First-principles data

Q: What does r2SCAN+rVV10 give for rhombohedral Rb4PbBr6 (R-3c)?
A: The rms vibrational amplitude of rubidium along a single axis at T = 0 K is 0.059 Å, the rms vibrational amplitude of lead along a single axis at T = 0 K is 0.040 Å and the rms vibrational amplitude of bromine along a single axis at T = 0 K is 0.057 Å.

Task: estimate the r2SCAN+rVV10 result for orthorhombic Ca5Al2Sb6 (Pbam).
Answer: rms vibrational amplitude of calcium along a single axis at T = 0 K 0.055 Å, rms vibrational amplitude of aluminum along a single axis at T = 0 K 0.056 Å and rms vibrational amplitude of antimony along a single axis at T = 0 K 0.040 Å

Task: estimate the r2SCAN result for rhombohedral SrCa2V2O8 (R-3).
Answer: rms vibrational amplitude of strontium along a single axis at T = 0 K 0.049 Å, rms vibrational amplitude of calcium along a single axis at T = 0 K 0.050 Å, rms vibrational amplitude of vanadium along a single axis at T = 0 K 0.039 Å and rms vibrational amplitude of oxygen along a single axis at T = 0 K 0.063 Å

Task: estimate the r2SCAN result for tetragonal MnCo5Ga4 (P4/mmm).
Answer: rms vibrational amplitude of manganese along a single axis at T = 0 K 0.038 Å, rms vibrational amplitude of cobalt along a single axis at T = 0 K 0.040 Å and rms vibrational amplitude of gallium along a single axis at T = 0 K 0.038 Å

Q: What does r2SCAN+rVV10 give for tetragonal Tl6SBr4 (P4/mnc)?
A: The rms vibrational amplitude of thallium along a single axis at T = 0 K is 0.047 Å, the rms vibrational amplitude of sulfur along a single axis at T = 0 K is 0.058 Å and the rms vibrational amplitude of bromine along a single axis at T = 0 K is 0.057 Å.

Task: estimate the r2SCAN result for orthorhombic ordered Hg0.5Zn0.5S (Pmc2_1).
Answer: rms vibrational amplitude of mercury along a single axis at T = 0 K 0.045 Å, rms vibrational amplitude of zinc along a single axis at T = 0 K 0.050 Å and rms vibrational amplitude of sulfur along a single axis at T = 0 K 0.052 Å

Task: estimate the r2SCAN+rVV10 result for Ba2GaSnP (P21/m).
Answer: rms vibrational amplitude of barium along a single axis at T = 0 K 0.042 Å, rms vibrational amplitude of gallium along a single axis at T = 0 K 0.048 Å, rms vibrational amplitude of tin along a single axis at T = 0 K 0.043 Å and rms vibrational amplitude of phosphorus along a single axis at T = 0 K 0.055 Å

Q: What does r2SCAN give for orthorhombic CaTi2O5 (Pbam)?
A: The rms vibrational amplitude of calcium along a single axis at T = 0 K is 0.049 Å, the rms vibrational amplitude of titanium along a single axis at T = 0 K is 0.039 Å and the rms vibrational amplitude of oxygen along a single axis at T = 0 K is 0.056 Å.